Compound & Symmetry & System & Method & Binding energy of one added O atom [eV] & Volume that one added O atom takes up [Å³] & Change of the cell's net moment with one O atom added [μB] \\
\hline
Ba$_5$Sn$_2$O$_9$ (barium tin oxide) & No. 139 & O self-interstitial (O$_{\mathrm{i}}$) & r2SCAN meta-GGA & 0.22 & 10.8 & 0.00 \\
Ba6Sr4V6O25 & P3 & interstitial O & r2SCAN meta-GGA & 1.05 & 0.0 & 0.00 \\